First-principles data

B36 C1 Ge9 Mg3 in R3m by HSEsol => calculated band gap E_g 1.7 eV
Os1 P1 S1 in P2_1/c by HSE06 => calculated band gap E_g 1.7 eV
Sc2 Sn1 Te4 in C2/m by r²SCAN+rVV10 => calculated band gap E_g 0.8 eV
Cd2 S1 Se2 Zn1 in Cmc2_1 by r²SCAN => calculated band gap E_g 1.5 eV
o-HfO2 in Pca2_1 by HSE06 => calculated band gap E_g 6.1 eV; vs measured: HfO2 (monoclinic, P21/c): band gap 6.0 eV (approximate)
AgCuZnGeTe4 in I-4 by HSE06 => calculated band gap E_g 1.0 eV
Ca2 Mo1 O5 in C2, start: r²SCAN by GW (G₀W₀@r²SCAN) => calculated band gap E_g 5.3 eV
Al4 As4 Cd1 Se1 in R3m by G0W0 with spin-orbit coupling => calculated band gap E_g 2.5 eV